Calculated properties

gaseous Ni(EtCp)2, name: bis(ethylcyclopentadienyl)nickel by ωB97M-V//ωB97X-D3(BJ) -> Ni 3d share of the extra electron's orbital in the rearranged anion 70 %, C 2p share of the extra electron's orbital in the rearranged anion 21 %, Ni 4s share of the extra electron's orbital in the rearranged anion 8 %, root-mean-square radius of the extra electron's orbital in the rearranged anion 1.6 Å